Relaxed structures from a DFT study of an In vacancy near the interface of pseudomorphic In0.5Ga0.5As on InP(001)

They can include metastable forms and reference structures, such as a clean host or a free molecule. Learned potentials proposed many of the starting structures, and made any amorphous part.

A periodic cell (As56Ga24In71P40, charge -2, net moment 1 μB), relaxed in r2SCAN:
191
Lattice="11.8138 0 0 0 11.8138 0 0 0 35.5036" pbc="T T T"
As 4.363 1.577 0.757
As 10.272 1.576 0.759
As 1.523 4.345 0.759
As 7.43 4.348 0.757
As 4.365 7.483 0.76
As 10.271 7.484 0.758
As 1.522 10.252 0.758
As 7.429 10.252 0.76
In 5.899 0.009 2.207
In 11.807 0.008 2.21
Ga 2.947 2.96 2.241
Ga 8.853 2.961 2.239
In 5.901 5.916 2.211
In 11.806 5.915 2.207
Ga 2.947 8.868 2.24
Ga 8.854 8.867 2.241
As 1.6 1.465 3.691
As 7.506 1.466 3.686
As 4.303 4.448 3.688
As 10.21 4.449 3.688
As 1.6 7.372 3.687
As 7.508 7.373 3.692
As 4.303 10.357 3.688
As 10.209 10.355 3.689
Ga 2.955 0.003 5.179
Ga 8.858 0.003 5.175
In 0 2.959 5.159
In 5.908 2.957 5.156
Ga 2.954 5.91 5.176
Ga 8.863 5.909 5.179
In 0.001 8.863 5.156
In 5.91 8.87 5.16
As 4.326 1.473 6.63
As 10.227 1.472 6.626
As 1.594 4.434 6.631
As 7.501 4.43 6.629
As 4.324 7.382 6.624
As 10.235 7.378 6.63
As 1.594 10.337 6.629
As 7.503 10.345 6.636
In 5.916 0.006 8.137
Ga 8.867 2.948 8.102
Ga 2.963 2.953 8.1
In 0.012 5.908 8.133
In 5.915 5.91 8.12
Ga 2.964 8.858 8.1
Ga 8.874 8.858 8.102
In 0.002 11.81 8.121
As 1.603 1.481 9.56
As 7.515 1.492 9.586
As 4.326 4.417 9.567
As 10.23 4.407 9.568
As 1.618 7.392 9.577
As 7.516 7.392 9.564
As 4.324 10.317 9.572
As 10.239 10.312 9.576
Ga 8.875 5.899 11.034
Ga 2.956 11.806 11.037
Ga 8.871 11.793 11.046
In 0.014 2.94 11.069
In 5.928 2.977 11.087
Ga 2.982 5.904 11.051
In 0.036 8.861 11.088
In 5.927 8.854 11.074
As 10.252 1.426 12.506
As 4.315 1.463 12.486
As 1.61 4.439 12.503
As 7.513 4.479 12.534
As 4.356 7.348 12.528
As 10.253 7.34 12.495
As 1.636 10.345 12.54
As 7.51 10.346 12.518
Ga 8.877 2.927 13.935
Ga 2.97 2.951 13.967
In 0.03 5.891 14.032
Ga 8.888 8.817 13.953
Ga 3.032 8.856 14.008
In 5.874 11.808 14.009
In 5.962 5.96 14.11
In 0.017 11.784 14.056
As 7.515 1.482 15.397
As 10.235 4.355 15.417
As 1.634 7.405 15.444
As 10.223 10.25 15.438
As 1.645 1.48 15.46
As 4.347 4.376 15.454
As 7.547 7.494 15.536
As 4.428 10.243 15.522
Ga 3.036 5.936 16.885
Ga 8.978 5.939 16.867
Ga 8.594 11.548 16.869
Ga 3.03 11.765 16.876
In 5.938 2.893 16.957
In 11.791 2.879 16.954
In 11.764 8.748 16.98
In 6.423 9.341 17.236
As 4.505 7.472 18.2
As 10.12 1.269 18.257
As 1.635 4.44 18.306
As 7.467 4.554 18.308
As 1.511 10.415 18.316
As 4.563 1.168 18.41
As 10.161 7.337 18.451
In 3.059 2.838 19.842
In 8.832 2.926 19.849
In 0.004 5.872 19.781
In 5.91 6.024 19.833
In 2.958 8.826 19.836
As 8.208 9.432 19.912
In 11.686 11.759 19.869
In 6.179 11.401 19.997
P 1.395 1.483 21.315
P 10.328 4.424 21.319
P 4.449 4.465 21.319
P 1.423 7.386 21.319
P 7.367 7.636 21.303
P 10.107 10.27 21.316
P 7.327 1.49 21.355
P 4.336 10.31 21.417
In 8.868 6.011 22.698
In 2.871 0.031 22.807
In 8.82 0.056 22.835
In 5.878 2.986 22.815
In 11.781 2.977 22.817
In 2.912 5.915 22.771
In 11.718 8.85 22.755
In 5.813 8.887 22.898
P 7.378 4.516 24.238
P 4.382 1.502 24.295
P 10.312 1.508 24.326
P 1.453 4.449 24.302
P 4.361 7.364 24.335
P 10.295 7.401 24.314
P 1.386 10.343 24.274
P 7.339 10.377 24.332
In 8.823 3.019 25.742
In 5.859 0.036 25.78
In 11.773 0.011 25.78
In 2.922 2.973 25.777
In 5.884 5.914 25.77
In 11.783 5.923 25.765
In 2.882 8.883 25.756
In 8.815 8.888 25.776
P 7.353 1.524 27.248
P 1.444 1.489 27.267
P 4.406 4.445 27.27
P 10.307 4.457 27.267
P 1.433 7.401 27.27
P 7.348 7.398 27.269
P 4.379 10.355 27.254
P 10.299 10.355 27.276
In 2.921 0.017 28.743
In 8.822 0.035 28.727
In 5.88 2.973 28.744
In 11.781 2.97 28.733
In 2.926 5.929 28.734
In 8.831 5.93 28.743
In 5.866 8.883 28.726
In 11.778 8.879 28.744
P 4.4 1.498 30.229
P 10.303 1.502 30.226
P 1.457 4.438 30.222
P 7.365 4.44 30.232
P 4.398 7.41 30.227
P 10.304 7.408 30.235
P 1.454 10.344 30.232
P 7.356 10.352 30.215
In 5.883 0.015 31.686
In 11.787 0.017 31.684
In 2.929 2.97 31.722
In 8.837 2.97 31.727
In 5.883 5.926 31.685
In 11.792 5.921 31.685
In 2.929 8.876 31.727
In 8.83 8.884 31.719
P 1.451 1.467 33.19
P 7.359 1.466 33.193
P 4.417 4.466 33.19
P 10.326 4.465 33.193
P 1.452 7.372 33.193
P 7.358 7.377 33.19
P 4.417 10.372 33.193
P 10.321 10.373 33.19
In 5.891 2.968 34.65
In 11.796 8.874 34.649
In 2.936 0.013 34.701
In 8.843 0.013 34.704
In 11.799 2.966 34.651
In 2.938 5.919 34.703
In 8.844 5.922 34.699
In 5.891 8.874 34.652

A periodic cell (As56Ga24In71P40, charge -2, net moment 1 μB), relaxed in r2SCAN:
191
Lattice="11.8138 0 0 0 11.8138 0 0 0 35.5036" pbc="T T T"
As 4.377 1.57 0.758
As 10.284 1.567 0.756
As 1.536 4.339 0.756
As 7.441 4.339 0.757
As 4.377 7.476 0.757
As 10.284 7.477 0.759
As 1.534 10.246 0.758
As 7.442 10.246 0.758
Ga 8.859 2.948 2.238
Ga 2.953 2.951 2.241
In -0.001 5.902 2.208
In 5.904 5.902 2.209
Ga 2.951 8.856 2.24
Ga 8.859 8.857 2.241
In 5.906 11.81 2.208
In 11.81 11.808 2.211
As 1.6 1.457 3.686
As 7.508 1.456 3.688
As 4.303 4.439 3.691
As 10.21 4.437 3.684
As 1.6 7.362 3.688
As 7.506 7.363 3.687
As 4.303 10.346 3.685
As 10.209 10.344 3.693
In 5.902 2.942 5.161
In 11.808 2.943 5.156
Ga 2.948 5.898 5.18
Ga 8.856 5.896 5.172
In 11.805 8.843 5.162
In 5.901 8.851 5.156
Ga 2.949 11.805 5.174
Ga 8.854 11.804 5.181
As 4.314 1.459 6.63
As 10.22 1.463 6.629
As 1.581 4.421 6.63
As 7.494 4.423 6.627
As 4.313 7.371 6.629
As 10.216 7.357 6.632
As 1.584 10.328 6.622
As 7.487 10.327 6.63
Ga 2.944 2.937 8.101
Ga 8.855 2.942 8.104
In 5.904 5.896 8.123
In 11.798 5.879 8.136
Ga 2.942 8.848 8.1
Ga 8.847 8.839 8.101
In 5.895 11.795 8.133
In 11.805 11.792 8.121
As 1.587 1.464 9.567
As 7.497 1.475 9.567
As 4.304 4.405 9.56
As 10.212 4.384 9.593
As 1.577 7.386 9.561
As 7.487 7.383 9.581
As 4.297 10.305 9.58
As 10.21 10.298 9.559
Ga 2.941 5.895 11.025
Ga 8.855 11.789 11.028
In 5.899 2.943 11.064
In 11.796 2.889 11.097
Ga 8.853 5.894 11.053
In 5.88 8.835 11.097
In 11.794 8.836 11.079
Ga 2.933 11.79 11.053
As 4.31 1.439 12.503
As 10.225 1.364 12.543
As 1.593 4.418 12.479
As 7.486 4.429 12.511
As 4.266 7.346 12.527
As 10.21 7.348 12.526
As 1.561 10.338 12.529
As 7.483 10.358 12.502
Ga 8.875 2.923 13.943
Ga 2.943 2.931 13.954
In 0.015 5.858 14.01
In 5.891 5.902 14.024
Ga 2.892 8.838 14.008
Ga 8.827 8.868 13.971
In 5.891 11.805 14.038
In 11.773 11.698 14.135
As 1.578 1.499 15.444
As 7.513 1.494 15.447
As 4.296 4.378 15.443
As 10.176 4.396 15.407
As 7.488 7.415 15.412
As 1.506 7.414 15.499
As 4.279 10.303 15.455
As 10.216 10.129 15.592
Ga 2.906 5.893 16.847
In 11.793 2.992 16.915
Ga 9.184 6.228 16.906
In 5.946 8.889 16.941
Ga 8.825 11.741 16.884
Ga 2.894 11.787 16.902
In 5.969 3.014 16.967
In 11.421 8.266 17.29
As 7.594 4.671 18.236
As 1.409 10.276 18.195
As 4.331 1.433 18.312
As 10.251 1.377 18.321
As 4.358 7.3 18.32
As 1.389 4.678 18.373
As 7.543 10.339 18.44
In 11.613 6.487 19.733
In 5.936 0.033 19.847
In 2.88 3.039 19.828
In 8.89 3.049 19.837
In 2.943 8.933 19.838
In 11.8 11.715 19.828
In 6.004 5.96 19.85
As 9.222 8.483 20.016
P 10.422 4.588 21.224
P 1.424 1.482 21.316
P 7.398 1.551 21.326
P 4.477 4.458 21.323
P 10.267 10.182 21.344
P 4.453 10.379 21.343
P 1.531 7.46 21.393
P 7.5 7.504 21.375
In 11.808 3.042 22.74
In 2.953 0.046 22.781
In 8.829 0.001 22.759
In 5.915 2.98 22.818
In 2.991 5.929 22.794
In 8.915 5.904 22.799
In 5.931 8.938 22.823
In 0.042 8.867 22.873
P 10.345 1.502 24.228
P 4.433 1.501 24.302
P 1.496 4.454 24.286
P 7.404 4.459 24.299
P 4.471 7.411 24.293
P 10.353 7.39 24.334
P 1.5 10.393 24.319
P 7.402 10.38 24.335
In 8.876 2.954 25.744
In 5.907 0.034 25.784
In 0.002 0.058 25.752
In 2.958 2.98 25.768
In 0.025 5.914 25.779
In 5.934 5.936 25.773
In 2.977 8.884 25.761
In 8.881 8.88 25.784
P 1.484 1.504 27.266
P 7.398 1.501 27.265
P 10.349 4.431 27.255
P 4.446 4.457 27.257
P 1.499 7.404 27.259
P 7.401 7.405 27.276
P 4.442 10.357 27.271
P 10.357 10.377 27.257
In 2.956 0.017 28.737
In 8.869 0.018 28.739
In 0.007 2.97 28.743
In 5.917 2.977 28.733
In 2.968 5.926 28.738
In 8.877 5.913 28.734
In 0.015 8.883 28.724
In 5.917 8.878 28.742
P 4.434 1.501 30.221
P 10.34 1.498 30.231
P 1.493 4.44 30.225
P 7.4 4.437 30.227
P 4.436 7.407 30.231
P 10.348 7.407 30.216
P 1.491 10.343 30.227
P 7.4 10.345 30.228
In 0.005 0.009 31.687
In 5.911 0.013 31.683
In 2.96 2.964 31.722
In 8.866 2.964 31.727
In 0.008 5.921 31.683
In 5.915 5.917 31.686
In 2.959 8.871 31.726
In 8.87 8.867 31.719
P 1.478 1.462 33.189
P 7.382 1.462 33.191
P 4.443 4.461 33.189
P 10.351 4.464 33.189
P 1.477 7.37 33.191
P 7.387 7.37 33.19
P 4.443 10.37 33.191
P 10.349 10.365 33.19
In 0.002 2.957 34.65
In 5.91 8.864 34.65
In 2.955 0.004 34.703
In 8.862 0.002 34.7
In 5.908 2.957 34.651
In 2.956 5.91 34.701
In 8.863 5.911 34.703
In 0.002 8.863 34.652

A periodic cell (As56Ga24In71P40, charge +2, net moment 1 μB), relaxed in r2SCAN:
191
Lattice="11.8138 0 0 0 11.8138 0 0 0 35.5036" pbc="T T T"
As 4.363 1.581 0.759
As 10.27 1.58 0.758
As 1.524 4.345 0.76
As 7.431 4.346 0.758
As 4.363 7.488 0.758
As 10.27 7.488 0.759
As 1.523 10.252 0.759
As 7.431 10.252 0.761
In 5.892 0.004 2.199
In 11.799 0.002 2.2
Ga 2.94 2.955 2.241
Ga 8.847 2.955 2.239
In 5.893 5.91 2.199
In 11.799 5.911 2.198
Ga 2.94 8.862 2.24
Ga 8.848 8.862 2.241
As 1.598 1.446 3.689
As 7.504 1.447 3.69
As 4.301 4.441 3.69
As 10.207 4.441 3.687
As 1.597 7.354 3.689
As 7.506 7.353 3.689
As 4.3 10.349 3.688
As 10.208 10.345 3.692
In 5.897 2.937 5.145
In 11.805 2.939 5.14
In 5.9 8.847 5.141
In 11.805 8.841 5.149
Ga 2.945 5.891 5.177
Ga 8.854 5.889 5.178
Ga 2.947 11.798 5.177
Ga 8.852 11.796 5.179
As 4.321 1.451 6.634
As 10.228 1.453 6.627
As 1.589 4.396 6.63
As 7.5 4.396 6.631
As 4.322 7.362 6.626
As 10.229 7.351 6.637
As 1.593 10.304 6.631
As 7.497 10.302 6.634
Ga 2.948 2.917 8.1
Ga 8.861 2.915 8.099
In 5.905 5.875 8.101
In 11.811 5.861 8.118
Ga 2.958 8.827 8.099
Ga 8.861 8.821 8.102
In 5.903 11.776 8.114
In 11.812 11.781 8.104
As 1.601 1.43 9.576
As 7.516 1.43 9.573
As 4.319 4.384 9.564
As 10.232 4.357 9.586
As 1.605 7.344 9.567
As 7.508 7.335 9.576
As 4.32 10.283 9.583
As 10.23 10.285 9.568
In 5.906 2.9 11.035
Ga 8.869 5.845 11.032
Ga 2.957 5.856 11.028
In 0.018 8.818 11.048
Ga 2.951 11.759 11.045
Ga 8.868 11.751 11.034
In 11.81 2.867 11.077
In 5.919 8.809 11.062
As 4.331 1.404 12.502
As 1.597 4.384 12.496
As 7.516 4.359 12.508
As 4.312 7.324 12.515
As 10.233 7.322 12.493
As 1.604 10.287 12.538
As 7.519 10.293 12.526
As 10.261 1.32 12.55
Ga 8.86 2.814 13.923
Ga 2.955 2.888 13.93
In 5.9 5.833 13.965
In 0.04 5.896 13.973
Ga 2.957 8.806 13.998
Ga 8.925 8.829 13.958
In 5.91 11.754 14.006
In 11.808 11.643 14.122
As 1.603 1.447 15.428
As 4.332 4.322 15.412
As 10.262 4.297 15.354
As 7.493 7.41 15.415
As 7.542 1.38 15.479
As 1.581 7.375 15.479
As 4.34 10.26 15.479
As 10.287 10.055 15.632
Ga 8.588 5.578 16.52
Ga 2.956 5.83 16.807
In 0.028 2.898 16.948
In 5.905 2.864 16.917
Ga 8.924 11.679 16.919
Ga 2.928 11.756 16.877
In 5.914 8.804 17.019
In 11.721 8.406 17.325
As 10.249 1.371 18.348
As 7.418 4.529 18.337
As 1.507 4.556 18.317
As 4.282 7.282 18.343
As 1.461 10.369 18.303
As 4.344 1.347 18.354
As 7.495 10.346 18.523
In 11.749 6.329 19.535
In 2.934 2.995 19.886
In 8.912 3.022 19.898
In 5.913 6.021 19.912
As 8.935 8.822 19.928
In 2.935 8.943 19.919
In 11.783 11.778 19.916
In 5.905 0.052 20.013
P 10.396 4.681 21.154
P 1.41 7.467 21.326
P 7.409 7.63 21.333
P 10.151 10.306 21.348
P 1.402 1.539 21.352
P 7.367 1.614 21.378
P 4.439 4.492 21.354
P 4.394 10.401 21.415
In 11.77 3.132 22.75
In 2.904 5.976 22.797
In 8.888 6.006 22.761
In 11.753 8.887 22.845
In 2.893 0.09 22.858
In 8.782 0.098 22.866
In 5.875 3.044 22.89
In 5.868 8.985 22.916
P 10.322 1.597 24.24
P 4.396 1.545 24.323
P 1.45 4.508 24.293
P 7.388 4.556 24.267
P 4.391 7.439 24.292
P 10.297 7.436 24.333
P 1.405 10.407 24.289
P 7.362 10.428 24.367
In 5.862 0.081 25.833
In 11.77 0.103 25.768
In 2.915 3.026 25.797
In 8.836 3.04 25.765
In 5.885 5.982 25.787
In 11.791 5.963 25.804
In 2.905 8.926 25.776
In 8.838 8.923 25.827
P 1.445 1.539 27.263
P 7.368 1.562 27.258
P 4.411 4.497 27.256
P 10.313 4.485 27.267
P 1.452 7.444 27.265
P 7.352 7.443 27.277
P 4.385 10.39 27.265
P 10.32 10.423 27.26
In 11.789 8.927 28.745
In 2.916 0.054 28.755
In 8.831 0.067 28.751
In 5.88 3.017 28.75
In 11.783 3.006 28.756
In 2.931 5.963 28.752
In 8.833 5.957 28.756
In 5.869 8.916 28.755
P 4.403 1.532 30.22
P 10.31 1.532 30.233
P 1.464 4.469 30.223
P 7.368 4.47 30.233
P 4.402 7.437 30.233
P 10.313 7.443 30.219
P 1.459 10.376 30.233
P 7.365 10.381 30.22
In 5.88 0.042 31.688
In 11.787 0.04 31.695
In 2.93 2.993 31.728
In 8.835 2.993 31.736
In 5.883 5.948 31.695
In 11.791 5.95 31.685
In 2.928 8.9 31.736
In 8.835 8.903 31.724
P 1.455 1.484 33.191
P 7.359 1.482 33.193
P 4.419 4.483 33.192
P 10.329 4.487 33.19
P 1.452 7.389 33.193
P 7.363 7.394 33.19
P 4.42 10.392 33.192
P 10.323 10.389 33.192
In 5.886 2.977 34.649
In 11.794 2.978 34.648
In 5.888 8.885 34.649
In 11.792 8.883 34.648
In 2.933 0.023 34.701
In 8.838 0.021 34.702
In 2.932 5.928 34.701
In 8.841 5.931 34.7

A periodic cell (As56Ga24In71P40, charge +3), relaxed in HSE06:
191
Lattice="11.8138 0 0 0 11.8138 0 0 0 35.5036" pbc="T T T"
As 4.361 1.573 0.745
As 10.268 1.571 0.744
As 1.517 4.348 0.745
As 7.423 4.349 0.744
As 4.363 7.479 0.744
As 10.268 7.479 0.745
As 1.516 10.255 0.744
As 7.424 10.254 0.746
In 5.891 0.004 2.179
In 11.797 0.003 2.181
Ga 2.938 2.956 2.215
Ga 8.845 2.955 2.213
In 5.891 5.91 2.18
In 11.798 5.91 2.179
Ga 2.939 8.863 2.213
Ga 8.845 8.862 2.215
As 1.586 1.457 3.667
As 7.493 1.456 3.668
As 4.297 4.446 3.668
As 10.204 4.445 3.666
As 1.586 7.364 3.666
As 7.493 7.363 3.667
As 4.298 10.353 3.667
As 10.205 10.351 3.669
In 5.894 2.947 5.106
In 11.801 2.95 5.106
Ga 2.94 5.902 5.137
Ga 8.847 5.898 5.135
In 5.896 8.856 5.106
In 11.803 8.855 5.107
Ga 2.942 11.809 5.135
Ga 8.847 11.806 5.137
As 4.313 1.47 6.601
As 10.221 1.469 6.598
As 1.575 4.416 6.603
As 7.482 4.415 6.601
As 4.314 7.378 6.598
As 10.222 7.372 6.598
As 1.577 10.324 6.6
As 7.483 10.321 6.605
Ga 2.943 2.939 8.047
Ga 8.849 2.933 8.042
Ga 8.855 8.838 8.043
Ga 2.949 8.85 8.043
In 5.893 5.892 8.052
In 11.802 5.892 8.059
In 5.895 11.8 8.058
In 11.806 11.804 8.053
As 1.588 1.459 9.54
As 7.491 1.461 9.537
As 4.309 4.408 9.536
As 10.215 4.397 9.535
As 1.591 7.371 9.531
As 7.491 7.362 9.534
As 4.306 10.319 9.541
As 10.223 10.31 9.528
In 5.894 2.929 10.988
In 11.81 2.929 10.989
Ga 2.945 5.886 10.97
Ga 8.84 5.862 10.967
In 5.909 8.846 10.98
In 0.018 8.857 10.982
Ga 2.951 11.8 10.989
Ga 8.851 11.776 10.961
As 10.226 7.349 12.429
As 4.32 1.446 12.486
As 10.227 1.411 12.458
As 1.587 4.415 12.47
As 7.484 4.396 12.489
As 4.322 7.357 12.461
As 1.595 10.327 12.5
As 7.483 10.332 12.477
Ga 8.867 8.816 13.839
Ga 8.831 2.849 13.879
Ga 2.949 2.933 13.903
In 5.873 5.868 13.93
In 11.794 5.892 13.894
Ga 2.999 8.856 13.908
In 0.001 11.798 13.961
In 5.899 11.793 13.962
As 10.246 4.316 15.341
As 1.601 1.487 15.425
As 4.303 4.379 15.426
As 1.619 7.339 15.378
As 7.484 7.429 15.393
As 10.157 10.269 15.426
As 7.5 1.433 15.468
As 4.346 10.293 15.467
Ga 8.556 5.582 16.496
In 0.288 9.129 16.649
Ga 2.994 0.027 16.858
In 5.902 2.932 16.909
In 11.795 2.896 16.917
Ga 2.984 5.899 16.858
Ga 8.858 11.758 16.932
In 5.935 8.841 16.985
As 1.496 4.537 18.308
As 4.398 1.379 18.378
As 10.259 1.366 18.363
As 7.447 4.538 18.366
As 4.353 7.293 18.359
As 1.568 10.482 18.413
As 7.513 10.329 18.547
In 8.86 2.939 19.905
In 2.954 2.964 19.924
As 8.98 8.806 19.916
In 2.98 8.871 19.925
In 5.901 0.01 20.045
In 5.946 6 19.956
In 11.742 11.794 19.987
In 0.238 5.719 20.22
P 7.466 7.618 21.332
P 1.415 1.514 21.396
P 7.344 1.568 21.421
P 10.28 4.445 21.412
P 4.443 4.485 21.382
P 1.467 7.487 21.446
P 10.148 10.274 21.372
P 4.384 10.358 21.435
In 2.903 0.052 22.902
In 8.765 0.056 22.911
In 5.864 3.018 22.929
In 11.792 2.973 22.94
In 2.971 5.941 22.916
In 8.849 6.009 22.883
In 11.723 8.887 22.932
In 5.894 8.964 22.931
P 10.297 1.492 24.344
P 1.464 4.473 24.346
P 7.365 4.516 24.321
P 4.44 7.431 24.342
P 1.414 10.382 24.331
P 4.394 1.515 24.352
P 10.303 7.412 24.395
P 7.358 10.393 24.403
In 8.829 3.008 25.828
In 2.918 8.901 25.825
In 11.779 0.035 25.862
In 5.861 0.055 25.874
In 2.928 2.988 25.857
In 5.89 5.949 25.862
In 11.803 5.929 25.867
In 8.831 8.901 25.888
P 1.448 1.509 27.3
P 7.36 1.529 27.293
P 4.41 4.467 27.297
P 10.313 4.456 27.297
P 1.463 7.419 27.294
P 7.356 7.416 27.319
P 4.389 10.369 27.294
P 10.316 10.375 27.317
In 2.922 0.03 28.797
In 8.829 0.043 28.795
In 5.882 2.99 28.795
In 11.786 2.98 28.794
In 2.933 5.939 28.794
In 8.839 5.932 28.799
In 5.87 8.896 28.795
In 11.797 8.888 28.795
P 4.403 1.51 30.243
P 1.461 4.449 30.242
P 10.316 7.415 30.245
P 7.362 10.361 30.241
P 10.309 1.511 30.251
P 7.369 4.449 30.251
P 4.402 7.417 30.251
P 1.461 10.354 30.252
In 5.882 0.025 31.713
In 11.789 0.021 31.715
In 2.931 2.976 31.747
In 5.885 5.931 31.715
In 11.794 5.927 31.713
In 8.836 8.885 31.742
In 8.837 2.976 31.755
In 2.931 8.882 31.755
P 1.453 1.473 33.192
P 7.358 1.472 33.195
P 4.417 4.468 33.193
P 10.326 4.469 33.195
P 1.452 7.378 33.196
P 7.362 7.382 33.192
P 4.418 10.377 33.196
P 10.322 10.374 33.193
In 5.886 2.968 34.648
In 11.795 2.966 34.648
In 5.889 8.875 34.647
In 11.792 8.874 34.647
In 2.933 0.014 34.697
In 8.839 0.012 34.697
In 2.934 5.919 34.697
In 8.841 5.922 34.696

A periodic cell (As56Ga24In71P40, charge +1), relaxed in HSE06:
191
Lattice="11.8138 0 0 0 11.8138 0 0 0 35.5036" pbc="T T T"
As 4.365 1.554 0.741
As 10.272 1.554 0.74
As 1.519 4.332 0.741
As 7.425 4.332 0.743
As 4.365 7.46 0.741
As 10.271 7.461 0.74
As 1.519 10.24 0.742
As 7.425 10.237 0.738
In 0 0.003 2.191
In 5.907 0.001 2.19
Ga 2.951 2.954 2.221
Ga 8.858 2.954 2.223
In -0.001 5.909 2.191
In 5.906 5.909 2.192
Ga 2.951 8.861 2.222
Ga 8.858 8.861 2.22
As 1.596 1.468 3.68
As 7.502 1.468 3.681
As 4.307 4.453 3.678
As 10.214 4.454 3.68
As 1.595 7.375 3.681
As 7.503 7.376 3.68
As 4.309 10.36 3.679
As 10.214 10.36 3.677
In 0.008 2.973 5.138
In 5.914 2.973 5.139
In 0.006 8.881 5.138
In 5.916 8.879 5.14
Ga 2.961 0.018 5.163
Ga 8.868 0.017 5.163
Ga 2.96 5.923 5.163
Ga 8.866 5.926 5.165
As 4.329 1.502 6.628
As 10.238 1.501 6.626
As 1.592 4.452 6.629
As 7.496 4.456 6.63
As 4.33 7.407 6.626
As 10.235 7.413 6.629
As 1.59 10.361 6.627
As 7.502 10.359 6.63
In 0.018 0.038 8.107
In 5.926 0.036 8.103
Ga 2.968 2.987 8.095
Ga 8.876 2.988 8.087
In 0.016 5.944 8.103
In 5.922 5.945 8.112
Ga 2.969 8.893 8.087
Ga 8.877 8.897 8.1
As 1.606 1.523 9.584
As 7.515 1.526 9.573
As 4.329 4.464 9.582
As 10.237 4.465 9.57
As 1.608 7.43 9.573
As 7.512 7.434 9.585
As 4.333 10.37 9.569
As 10.243 10.379 9.586
Ga 2.986 0.046 11.034
Ga 8.886 0.064 11.043
Ga 2.971 5.958 11.04
Ga 8.884 5.951 11.037
In 0.022 3.012 11.053
In 5.935 3.003 11.053
In 0.035 8.914 11.054
In 5.927 8.919 11.058
As 4.352 1.515 12.525
As 10.242 1.549 12.539
As 1.601 4.504 12.534
As 7.514 4.496 12.531
As 4.345 7.421 12.526
As 10.258 7.423 12.514
As 1.635 10.396 12.529
As 7.51 10.425 12.525
Ga 8.883 8.919 13.934
In 0.05 0.08 13.979
In 5.952 0.09 14.04
Ga 2.99 3.017 13.956
Ga 8.881 3.041 14.009
In 0.023 5.978 14.034
In 5.928 5.96 14.019
Ga 3.006 8.916 13.989
As 1.635 1.575 15.45
As 10.255 10.383 15.4
As 7.519 1.606 15.534
As 4.341 4.458 15.479
As 10.211 4.539 15.529
As 1.641 7.464 15.491
As 7.529 7.483 15.45
As 4.399 10.359 15.494
Ga 3.029 0.082 16.859
Ga 8.95 0.067 16.861
In 0.034 3.045 16.921
Ga 3.013 5.964 16.931
In 0.05 8.989 16.909
Ga 8.821 6.046 16.99
In 5.97 8.874 17.019
In 5.957 3.118 17.057
As 10.296 1.486 18.344
As 1.603 10.514 18.329
As 4.45 1.414 18.381
As 1.53 4.607 18.387
As 4.466 7.292 18.461
As 10.242 7.583 18.472
As 7.668 10.397 18.452
As 7.398 4.772 18.574
In 0.014 0.048 19.874
In 2.967 2.983 19.907
In 8.809 2.998 19.886
In 2.965 8.893 19.863
P 8.897 8.956 19.887
In 11.79 6.014 19.982
In 5.95 11.769 19.981
In 6.011 6.257 20.408
P 10.263 10.233 21.132
P 1.487 1.47 21.381
P 7.383 1.499 21.393
P 4.444 4.428 21.404
P 10.352 4.406 21.368
P 1.522 7.41 21.4
P 4.485 10.243 21.391
In 5.941 8.469 22.595
In 11.752 8.813 22.775
In 2.96 11.741 22.83
In 8.789 11.687 22.772
In 5.842 2.901 22.865
In 11.802 2.881 22.881
In 2.922 5.83 22.888
In 8.977 5.653 23.057
P 7.313 10.117 24.145
P 4.4 1.401 24.327
P 10.281 1.361 24.259
P 1.433 4.369 24.346
P 4.403 7.321 24.317
P 10.303 7.369 24.311
P 1.407 10.296 24.262
P 7.308 4.351 24.377
In 5.89 11.657 25.701
In 8.835 2.831 25.804
In 2.929 2.887 25.814
In 5.849 5.883 25.839
In 11.787 5.852 25.82
In 2.904 8.816 25.753
In 8.792 8.829 25.787
In 11.779 11.762 25.786
P 7.33 1.351 27.221
P 4.393 10.272 27.235
P 10.299 10.285 27.248
P 1.437 1.417 27.264
P 4.398 4.37 27.28
P 10.292 4.361 27.25
P 1.447 7.344 27.258
P 7.358 7.34 27.278
In 5.887 2.872 28.726
In 11.787 2.907 28.749
In 5.87 8.818 28.748
In 11.78 8.817 28.743
In 2.934 11.762 28.738
In 8.833 11.758 28.749
In 2.923 5.862 28.754
In 8.832 5.85 28.753
P 4.399 1.433 30.214
P 10.301 1.44 30.213
P 1.45 4.382 30.218
P 7.357 4.36 30.204
P 4.396 7.349 30.219
P 10.305 7.344 30.214
P 1.455 10.287 30.209
P 7.356 10.286 30.219
In 2.936 2.919 31.716
In 8.841 2.917 31.721
In 5.888 5.863 31.675
In 11.794 5.876 31.688
In 2.931 8.829 31.721
In 8.839 8.823 31.719
In 5.888 11.78 31.689
In 11.797 11.781 31.68
P 1.452 1.428 33.173
P 7.358 1.428 33.179
P 4.416 4.421 33.174
P 10.322 4.422 33.176
P 1.451 7.336 33.179
P 7.356 7.327 33.171
P 4.414 10.329 33.177
P 10.323 10.329 33.171
In 5.897 2.937 34.639
In 11.804 2.936 34.637
In 5.896 8.839 34.635
In 11.802 8.845 34.638
In 2.944 5.889 34.685
In 8.849 5.889 34.686
In 2.943 11.797 34.685
In 8.852 11.795 34.684
